Calculated properties

1. Si diffusion along the Σ13 (510)[001] symmetric tilt grain boundary in bcc Mo: RPBE (remark: the same calculation in r2SCAN missed its lab check) segregation energy referenced to the solute's lowest-energy site in bulk Mo (negative values favor segregation) -0.99 eV